Computed values

formula, symmetry, theory, result
V₂OF₂, "P3̄m1, #164", r2SCAN+U, net magnetization 0.00 Bohr magnetons per atom
K₂ZrAs₂Se₆, "P3̄, #147", r2SCAN+rVV10, theoretical density 4.18 g/cc; signed distance to the hull of all other phases (positive above) -9 meV/atom; cohesive energy per atom 3.70 eV/atom
Rb₂TlScI₆, "Fm3̄m, #225", HSEsol, average volume per atom 45.8 Å3/atom
Ba₃Hf₂SnO₉, "P3̄m1, #164", r2SCAN, E_form -3.27 eV/atom